DFT (r2SCAN) predicts that Ca3Zn2 in P42/mnm has a 3d-projected electron count per Zn site in the occupied bands of 10 and an occupied Zn 3d band center relative to the Fermi level of -7.19 eV.